Simulation summary

RPBE gives diffusion of the pair of substitutional Sn and a vacancy on Si sites along the (110) twin boundary in MnP-type NiSi (remark: not checked against measurements) a defect segregation energy with respect to bulk NiSi (negative = bound) of -0.98 eV.